DFT results

When Ba6Sr2MgCa3 (space group Imm2) is calculated with r²SCAN (remark: without LO-TO splitting), the ω_max(Γ) is 122 cm⁻¹.
When Cu₃Li (space group Pm3̄m) ([110]–[001] shear strain: +3.6%) is calculated with vdW-DF2 (remark: without LO-TO splitting), the ω_max(Γ) is 361 cm⁻¹.
When Cu₂Ni (space group C2/m) (at the lattice parameters of PtCu₂) is calculated with SevenNet-0 (machine-learned potential) (remark: without LO-TO splitting), the ω_max(Γ) is 179 cm⁻¹.
When RhIrRuTa (space group Pmmm) is calculated with PET-OMat-S (machine-learned potential) (remark: without LO-TO splitting), the ω_max(Γ) is 200 cm⁻¹.